DFT results

r²SCAN with semicore states predicts that a Zn atom (bonded to 5 O at 1.86 to 2.47 Å) in a-InGaZnO4 at a low density of 5.53 g/cm³ (non-defective cell, melt-quench realization 3) (remark: such values missed their lab check; a learned potential made the glass) has a quadrupole coupling C_Q of ⁶⁷Zn of -39.5 MHz.

r²SCAN predicts that a Zn atom (bonded to 5 O; 3.44 Å from the defect) at an O vacancy holding one H (charge -1; as H on metal; the missing O was bonded to 1 In, 1 Ga and 2 Zn; nearest metals Zn at 1.6 Å, In at 1.6 Å, Zn at 2.1 Å, Zn at 2.4 Å and Ga at 2.9 Å) in In-Ga-Zn oxide (amorphous, 1:1:4 metal atomic ratio) (remark: such values missed their lab check; a learned potential made the glass; it may ionize in a larger cell; metals trap two of the electrons, and in HSE06 such forms are almost never as stable as charge +1; the sign means little, as η is near 1) has a quadrupole coupling C_Q of ⁶⁷Zn of 22.3 MHz and a field-gradient asymmetry η of 0.92.

r²SCAN with semicore states gives a Zn atom (bonded to 5 O at 1.92 to 2.49 Å) in In-Ga-Zn oxide (amorphous, 1:3:6 metal atomic ratio) (non-defective cell, melt-quench realization 2) (remark: such values missed their lab check; a learned potential made the glass) a quadrupole coupling C_Q of ⁶⁷Zn of 20.9 MHz.

r²SCAN predicts that a Zn atom (bonded to 3 O; to 4 O without the defect; 1.45 Å from the defect) at an O vacancy (charge 0; the missing O was bonded to 1 In, 1 Ga and 2 Zn; nearest metals Ga at 1.4 Å, Zn at 1.4 Å, In at 2.5 Å, Zn at 2.7 Å and Zn at 3.4 Å) in In-Ga-Zn oxide (amorphous, 1:3:2 metal atomic ratio) (remark: such values missed their lab check; a learned potential made the glass) has a quadrupole coupling C_Q of ⁶⁷Zn of 12.0 MHz and a field-gradient asymmetry η of 0.68.

r²SCAN with semicore states predicts that a Zn atom (bonded to 4 O at 1.88 to 2.13 Å) in In-Ga-Zn oxide (amorphous, 2:1:2 metal atomic ratio) (non-defective cell, melt-quench realization 1) (remark: such values missed their lab check; a learned potential made the glass; the sign means little, as η is near 1) has a quadrupole coupling C_Q of ⁶⁷Zn of 43.1 MHz.

r²SCAN gives a Zn atom (bonded to 4 O; 2.53 Å from the defect) at interstitial H (charge +1; as a hydroxyl; nearest metals Zn at 2.5 Å, Zn at 2.5 Å, In at 2.7 Å, In at 2.9 Å and Zn at 3.1 Å) in amorphous In-Zn oxide (In:Zn = 1:2) (remark: such values missed their lab check; a learned potential made the glass; includes a lasting rearrangement of the glass) a quadrupole coupling C_Q of ⁶⁷Zn of 25.5 MHz and a field-gradient asymmetry η of 0.24.

LAK on r²SCAN geometries predicts that a Zn atom (bonded to 5 O; 2.34 Å from the defect) at an O vacancy holding two H (charge +2; as one H on metal and a hydroxyl; the missing O was bonded to 2 In, 1 Ga and 1 Zn; nearest metals In at 2.1 Å, Zn at 2.2 Å, In at 2.2 Å, Ga at 2.4 Å and Ga at 3.7 Å) in In-Ga-Zn oxide (amorphous, 10:1:1 metal atomic ratio) (remark: such values missed their lab check; a learned potential made the glass) has a quadrupole coupling C_Q of ⁶⁷Zn of 10.9 MHz.

LAK on r²SCAN geometries gives a Zn atom (bonded to 4 O; 3.39 Å from the defect) at an O vacancy holding two H (charge +2; as one H on metal and a hydroxyl; the missing O was bonded to 2 In and 2 Zn; nearest metals In at 2.0 Å, Zn at 2.1 Å, In at 2.7 Å, Zn at 3.3 Å and Zn at 3.4 Å) in amorphous oxide of In and Zn in the atomic ratio 2:1 (remark: such values missed their lab check; a learned potential made the glass) a quadrupole coupling C_Q of ⁶⁷Zn of 32.0 MHz.

r²SCAN gives a Zn atom (bonded to 3 O and 1 H; to 4 O without the defect; 1.94 Å from the defect) at an O vacancy holding two H (charge 0; as two H on metals; the missing O was bonded to 3 In and 1 Zn; nearest metals In at 2.0 Å, In at 2.2 Å, In at 2.3 Å, Zn at 3.1 Å and Ga at 3.6 Å) in In-Ga-Zn oxide (amorphous, 2:1:1 metal atomic ratio) (remark: such values missed their lab check; a learned potential made the glass; the sign means little, as η is near 1) a quadrupole coupling C_Q of ⁶⁷Zn of -42.7 MHz and a field-gradient asymmetry η of 0.91.

LAK on r²SCAN geometries predicts that a Zn atom (bonded to 4 O; 3.59 Å from the defect) at an O vacancy (charge +2; the missing O was bonded to 1 Ga and 3 Zn; nearest metals Zn at 2.1 Å, Zn at 2.2 Å, Zn at 2.3 Å, Ga at 2.4 Å and Zn at 3.5 Å) in amorphous oxide of Ga and Zn in the atomic ratio 1:5 (remark: such values missed their lab check; a learned potential made the glass; includes a lasting rearrangement of the glass; the sign means little, as η is near 1) has a quadrupole coupling C_Q of ⁶⁷Zn of -23.6 MHz.

r²SCAN predicts that a Zn atom (bonded to 4 O; 2.25 Å from the defect) at an O vacancy holding one H (charge -1; as H on metal; the missing O was bonded to 4 In; nearest metals In at 1.9 Å, In at 2.1 Å, In at 2.3 Å, In at 2.6 Å and Zn at 3.1 Å) in amorphous In-Zn oxide (In:Zn = 1:1) (remark: such values missed their lab check; a learned potential made the glass; it may ionize in a larger cell; metals trap two of the electrons, and in HSE06 such forms are almost never as stable as charge +1) has a quadrupole coupling C_Q of ⁶⁷Zn of 15.9 MHz and a field-gradient asymmetry η of 0.21.

LAK on r²SCAN geometries gives a Zn atom (bonded to 4 O at 1.95 to 2.05 Å) in amorphous In-Ga-Zn oxide (In:Ga:Zn = 2:2:1) (defect-free, quenched sample 8) (remark: such values missed their lab check; a learned potential made the glass) a quadrupole coupling C_Q of ⁶⁷Zn of -12.1 MHz.

LAK on r²SCAN geometries gives a Zn atom (bonded to 4 O; 3.46 Å from the defect) at an O vacancy (charge +2; the missing O was bonded to 2 In and 1 Zn; nearest metals Zn at 2.1 Å, In at 2.2 Å, In at 2.3 Å, In at 3.3 Å and Zn at 3.5 Å) in In-Ga-Zn oxide (amorphous, 2:1:3 metal atomic ratio) (remark: such values missed their lab check; a learned potential made the glass) a quadrupole coupling C_Q of ⁶⁷Zn of -14.6 MHz.

LAK on r²SCAN geometries gives a Zn atom (bonded to 4 O at 1.95 to 2.17 Å) in amorphous In-Ga-Zn oxide (In:Ga:Zn = 1:1:2) (defect-free, quenched sample 4) (remark: such values missed their lab check; a learned potential made the glass) a quadrupole coupling C_Q of ⁶⁷Zn of 24.1 MHz.

HSE06 on r²SCAN geometries gives a Zn atom (bonded to 4 O; 2.75 Å from the defect) at interstitial H (charge +1; as a hydroxyl; nearest metals Ga at 2.4 Å, Ga at 2.5 Å, Ga at 2.5 Å, Zn at 2.6 Å and Zn at 2.7 Å) in amorphous oxide of Ga and Zn in the atomic ratio 1:1 (remark: such values missed their lab check; a learned potential made the glass) a quadrupole coupling C_Q of ⁶⁷Zn of -11.4 MHz.

r²SCAN predicts that a Zn atom (bonded to 4 O; 2.67 Å from the defect) at interstitial H (charge -1; as H on metal; nearest metals Ga at 1.6 Å, Ga at 1.9 Å, Ga at 2.6 Å, Zn at 2.7 Å and Zn at 3.2 Å) in amorphous oxide of Ga and Zn in the atomic ratio 2:1 (remark: such values missed their lab check; a learned potential made the glass; usually not the lowest form at this charge) has a quadrupole coupling C_Q of ⁶⁷Zn of 15.6 MHz and a field-gradient asymmetry η of 0.58.